We ran r2SCAN with HSE06 band edges on a barium self-interstitial in orthorhombic ordered Ba₀.₂₅Sr₀.₇₅O in Cmmm (in the growth limit that most favours this defect) and found that its defect formation enthalpy with the Fermi energy at midgap is 2.27 eV.
When Sr on La's site in Ruddlesden-Popper SrLa2Al2O7 in I4/mmm (in the growth that favours it most) is calculated with r2SCAN with HSE06 band edges, the defect formation enthalpy with the Fermi energy at midgap is -0.50 eV.
When a hafnium-on-strontium antisite defect in Ruddlesden-Popper HfO₄Sr₂ (in the growth limit that most favours this defect) is calculated with r2SCAN with HSE06 band edges (remark: further charges may be stable; The perfect crystal gains by a distortion that a defect or a carrier set off in another calculation, so it is probably unstable at 0 K, and these numbers are for the undistorted form; From another starting structure this defect rearranged the whole cell, so a lower form exists, its energies are upper limits, and its levels may be wrong), the defect formation enthalpy with the Fermi energy at midgap is -0.84 eV.
We ran r2SCAN with HSE06 band edges on a substitutional niobium impurity at the tungsten site in orthorhombic Lu₂O₆W in P2₁2₁2₁ (in the growth limit that most favours this defect) and found that its defect formation enthalpy with the Fermi energy at midgap is 0.76 eV.
When a substitutional molybdenum impurity at the vanadium site in tetragonal CaO₈V₂Zr in I4̄m2 (Wyckoff position 2b at (0, 0, 0.5), most favourable chemical potential limit for the defect) is calculated with r2SCAN with HSE06 band edges (remark: further charges may be stable), the defect formation enthalpy with the Fermi energy at midgap is -0.18 eV.
We ran r2SCAN with HSE06 band edges on an yttrium-on-scandium antisite defect in trigonal N₃Sc₂Y in P3̄m1 (in the growth limit that most favours this defect) and found that its defect formation enthalpy with the Fermi energy at midgap is 0.23 eV.
When a barium-on-indium antisite defect in tetragonal Ba₂FInO₃ in P4/nmm (in the growth limit that most favours this defect) is calculated with r2SCAN with HSE06 band edges (remark: further charges may be stable), the defect formation enthalpy with the Fermi energy at midgap is 1.58 eV.
When a substitutional tantalum impurity at the uranium site in ReO3-type uranic oxide (equilibrated with the crystal's decomposition phases) is calculated with r2SCAN with HSE06 band edges (remark: The perfect crystal gains by a distortion that a defect or a carrier set off in another calculation, so it is probably unstable at 0 K, and these numbers are for the undistorted form), the defect formation enthalpy with the Fermi energy at midgap is 1.00 eV.